Computed values

Q: What does GGA-PBEsol give for α-Li3N (-1% [0001] uniaxial strain)?
A: The mean transverse strain is 0.045 %.